Task: estimate the r2SCAN result for the (211) type-I clathrate silicon surface (half a layer of Si termination above Si, Si, 3 Si and 2 Si).
Answer: azimuthally averaged tensile surface stress 0.6 N/m

Q: What does r2SCAN give for the (10-110) rhombohedral Zr5C4N surface [R-3m] (Zr5C4N termination above Zr5C4N)?
A: The azimuthally averaged tensile surface stress is 2.7 N/m.